Calculated properties

DFT-r2SCAN gives P substituting for Al at the Σ5 (310)[001] symmetric tilt grain boundary in θ-CuAl₂ (one impurity atom per 0.91 nm²) (remark: not checked against measurements) a Rice-Wang change in the work of separation per solute atom (negative if embrittling) (solute at its most stable site on either fracture surface) of -0.63 eV, a change in the work of separation per area (solute at its most stable site on either fracture surface) of -0.11 J/m² and a free-surface segregation energy from a substitutional site in bulk CuAl2 (negative if bound) (solute at its most stable site on either fracture surface) of -1.14 eV. r2SCAN ΔSCF on HSE06 geometries gives an O atom (bonded to 4 Al at 1.86 to 2.05 Å; 5.2 Å from the defect's centre; 5.2 Å into the amorphous Al2O3 from the interface) at an O vacancy (charge +2; 5.8 Å into the amorphous Al2O3 from the interface) in a stack of Al₂O₃/In₀.₅Ga₀.₅As(001) stack (cation-terminated substrate) (remark: atoms' shifts narrowly missed their lab check; one small model of the interface; the alloy is an ordered stand-in; atoms move off their sites) a core-level O 1s binding-energy shift (relative to the mean line inside the amorphous Al2O3 without the defect) of 1.55 eV. scalar-relativistic ωB97M-V predicts that an isolated pair of neutral Mg and Hf atoms (lowest electronic state found, relative to the separate atoms) (remark: not checked against measurements; lacks spin-orbit coupling, which matters here) has an interaction energy (0.9 Å apart) of 159.7 eV, an interaction energy (1 Å apart) of 107.4 eV, an interaction energy (1.1 Å apart) of 72.06 eV, an interaction energy (1.2 Å apart) of 48.73 eV, an interaction energy (1.3 Å apart) of 33.50 eV and an interaction energy (1.4 Å apart) of 23.37 eV. LAK + Boltzmann transport with a constant relaxation time predicts that AuGaZr (space group P6̄m2, No. 187) (r2SCAN lattice parameters and atomic positions) (remark: the same calculation in r2SCAN missed its lab check on Hall coefficients for a constant mean free path; the mean Hall coefficient's sign depends on the scattering that is assumed) has an ordinary weak-field Hall coefficient at 295 K (negative if electron-like) (field along a) of 23.4 ×10⁻¹⁰ m³/C, an ordinary weak-field Hall coefficient at 295 K (negative if electron-like) (field along c) of 51.4 ×10⁻¹⁰ m³/C and an ordinary weak-field Hall coefficient at 295 K (negative if electron-like) (averaged over directions) of 32.7 ×10⁻¹⁰ m³/C. r2SCAN+rVV10 predicts that polar o-phase (Pca21) ZrO₂ containing uncompensated O vacancies at a site concentration of 1.56% ((001) epilayer, biaxial strain ε_∥ = 0%, cell contents Zr₃₂O₆₃) has a density of 6.023 g/cm³ and an effective polar phonon frequency of 309 cm-1. HSE06 band edges on the r2SCAN+rVV10 line-up gives a ferroelectric Pca2_1 ZrO₂(001) film sandwiched between N-terminated VN(111) electrodes under short-circuit conditions (t_FE = 8 cation layers, B1-VN strained to the FE lattice, abrupt monodomain model, P vs. cubic fluorite) (remark: this method missed its lab check; the electrode is strained by up to 5.0%; an electrode reconstructed) an electron barrier (interface that the polarization points away from) of 2.46 eV, an electron barrier (interface that the polarization points toward) of 2.95 eV, a hole barrier (interface that the polarization points away from) of 3.12 eV and a hole barrier (interface that the polarization points toward) of 2.63 eV. r2SCAN+rVV10 predicts that the reaction O-H* + MoCl5 → O-MoCl4* + HCl at a full inhibitor layer of butylphosphonic acid (bound by BuPO3H2 + OH* → PC4H10O3* + H2O; 1.4 per nm²) on amorphous WO₃ with 4.1 OH/nm² (model of the native oxide on W) (1.46 nm² surface unit cell) (remark: not checked against measurements; one patch of a glass that a learned potential made; the separated products may be too high) has a reaction energy (from the separated reactants to the separated products) of 0.66 eV. ωB97X-D3(BJ) gives gaseous CuH(dmap) (dmap: 1-dimethylamino-2-propoxide) a dipole moment of 4.64 D.